crystal, space group, functional, remark, result
CrVO4, Imma, r²SCAN+U shifted to the HSE06 gap, -, calculated onset above band gap 0.47 eV; onset of direct absorption at 10 per μm 2.93 eV; direct absorption at 589 nm 0.00 per μm; efficiency of an ideal solar cell 0.5 μm thick by direct absorption 8.6 %
orthorhombic Ag₆Au₅Zn, Immm, DFT (r2SCAN), -, nearest neighbours (Au–Zn) 2.77 Å; nearest neighbours (Ag–Au) 2.84 Å; nearest neighbours (Ag–Ag) 2.85 Å; nearest neighbours (Au–Au) 2.88 Å
Gd3Lu5O12, P1, r²SCAN shifted to the HSE06 gap, -, refractive index at long wavelengths 1.94; electronic permittivity 3.77; refractive index at 589 nm 1.97; birefringence at long wavelengths 0.002; birefringence at 589 nm 0.002; Abbe number 45
Sc2HfNi3, Cmmm, DFT (r2SCAN), -, absorption of a small sphere in water (400 to 700 nm) 18 μm²/μm³; absorption of a small sphere in water (700 to 1350 nm) 9.4 μm²/μm³
trigonal Ba₃ZrSn₂O₉, P-3m1, hybrid DFT (HSE06), -, calculated least direct gap 4.75 eV; calculated band gap with spin-orbit coupling 4.47 eV; calculated least direct gap with spin-orbit coupling 4.75 eV
tetragonal Sc₃TaIr₄, I4/mmm, DFT (r2SCAN), -, volume 17 Å³ per atom
Sr5CaTe6, C2/m, r²SCAN+rVV10, -, gap slope with pressure -68.7 meV/GPa; calculated gap slope with log volume 2.56 eV; calculated least direct gap slope with log volume 1.59 eV; hydrostatic bulk modulus 37.3 GPa
cubic Y₂MnS₄, Fd-3m, hybrid DFT (HSE06), -, calculated least direct gap 2.53 eV
tetragonal LiNiPdF₆, P4₂nm, hybrid DFT (HSE06), -, sizes of the largest moments within atomic spheres (Ni) 1.74 μB; sizes of the largest moments within atomic spheres (Pd) 0.63 μB
trigonal Zr₃Mn₈In, P3m1, DFT (r2SCAN), -, resistivity times mean free path along worst axis 48.6 ×10⁻¹⁶ Ω m²
monoclinic CsRbGeOSeS, C2/m, r²SCAN+rVV10, -, volume 31 Å³ per atom
orthorhombic Ag₂ZnSeBr₂, Cmc2₁, r²SCAN+rVV10, -, hole mass (along a) 0.67 m_e; hole mass (along c) 1.9 m_e; hole mass (along b) 4.6 m_e
monoclinic Ti₂VO₅, C2/c, r²SCAN+U, -, nearest neighbours (Ti–O) 1.83 Å; nearest neighbours (V–O) 2.08 Å
tetragonal Ba₂IrSnN, P4/mmm, r²SCAN+rVV10, -, interband ε2 (3 eV) 8.1; interband ε2 (5 eV) 5.3
tetragonal Ca₂LaSiN, P4/mmm, DFT (r2SCAN), -, bulk modulus 71 GPa
cubic NbVMn₄, F-43m, DFT (r2SCAN), -, net moment 0.0 μB per atom
tetragonal Hf₂ZrNi₄Bi₂Sb₂, I-42m, DFT (r2SCAN), -, mean Bader charge (Hf) 1.58 e; mean Bader charge (Zr) 1.56 e; mean Bader charge (Ni) -0.75 e; mean Bader charge (Bi) -0.35 e; mean Bader charge (Sb) -0.51 e
tetragonal Y₂Zn₅Al₃, P-4m2, DFT (r2SCAN), -, "electrons per atom (filled shells, Y 4d) 2.5; band centre from the Fermi level (filled shells, Y 4d) -1.99 eV; electrons per atom (filled shells, Zn 3d) 9.9; band centre from the Fermi level (filled shells, Zn 3d) -7.55 eV; electrons per atom (filled shells, Al 3p) 2.7; band centre from the Fermi level (filled shells, Al 3p) -3.24 eV"
rhombohedral Hg₃HfO₂F₆, R-3m, r²SCAN+rVV10, -, elastic constant (C11) 159 GPa; elastic constant (C12) 86.0 GPa; elastic constant (C13) 37.6 GPa; elastic constant (C33) 77.7 GPa; elastic constant (C44) 12.0 GPa; elastic constant (C14) 1.2 GPa
monoclinic Sr₃Au₃In₈, C2/m, DFT (r2SCAN), -, mean Bader charge (Sr) 1.37 e; mean Bader charge (Au) -1.18 e; mean Bader charge (In) -0.07 e
orthorhombic YSCl, Pmmn, r²SCAN+rVV10, -, electron mass within layers 0.95 m_e; electron density of states mass 1.4 m_e; effective density of conduction states at 300 K 4.3e+19 per cm³; distance to the next conduction band 0.04 eV; hole mass 0.62 m_e; hole mass within layers 0.41 m_e
KCrO3Cl, P21/c, DFT (r2SCAN), -, elastic constant (C46) 3.1 GPa
orthorhombic Mg₂Pd₈Sb, Immm, DFT (r2SCAN), -, mean Bader basin volume (Mg) 5.5 Å³; mean Bader basin volume (Pd) 19.0 Å³; mean Bader basin volume (Sb) 16.3 Å³
tetragonal LaRh₂GaSn, P4/nmm, DFT (r2SCAN), -, "electrons per atom (filled shells, La 5d) 2.0; band centre from the Fermi level (filled shells, La 5d) -2.54 eV; electrons per atom (filled shells, La 4f) 0.2; band centre from the Fermi level (filled shells, La 4f) -1.80 eV; electrons per atom (filled shells, Rh 4d) 8.4; band centre from the Fermi level (filled shells, Rh 4d) -2.52 eV"
monoclinic Rb₂TbBiSe₄, P2/m, r²SCAN+rVV10, 4f levels left out, energy above hull 0.0 meV/atom; density 5.73 g/cm³
rhombohedral Fe(H₂PO₄)₃, R-3c, r²SCAN+U, -, mean Bader charge (Fe) 2.08 e; mean Bader charge (H) 0.64 e; mean Bader charge (P) 3.89 e; mean Bader charge (O) -1.46 e
BaRhBiSb, P4/nmm, r²SCAN+rVV10, -, "electrons per atom (filled shells, Bi 6p) 3.7; band centre from the Fermi level (filled shells, Bi 6p) -2.02 eV; electrons per atom (filled shells, Sb 5s) 1.7; band centre from the Fermi level (filled shells, Sb 5s) -9.99 eV; electrons per atom (filled shells, Sb 5p) 3.7; band centre from the Fermi level (filled shells, Sb 5p) -3.41 eV"
trigonal rubidium scandium double tungstate, P-3m1, DFT (r2SCAN), -, "electrons per atom (filled shells, Rb 4p) 6.0; band centre from the valence band top (filled shells, Rb 4p) -7.93 eV; electrons per atom (filled shells, Sc 3d) 1.1; band centre from the valence band top (filled shells, Sc 3d) -2.75 eV; electrons per atom (filled shells, W 5d) 3.2; band centre from the valence band top (filled shells, W 5d) -3.31 eV"
monoclinic Mg₂PtGe₂, C2/m, DFT (r2SCAN), -, wavelength (dip in reflectance) 740 nm; reflectance (dip in reflectance) 48 %
CaRu2Ga2C, P4/mmm, DFT (r2SCAN), -, mean interband ε2 from 800 to 2500 nm 29
tetragonal Ca₂Ni₄InSb₃, P-4m2, DFT (r2SCAN), -, width of hyperbolic range 0.00 eV; mean interband ε2 from 800 to 2500 nm 22
PuSb, Fm-3m, r²SCAN+rVV10, -, states at the Fermi level 0.28 per eV per atom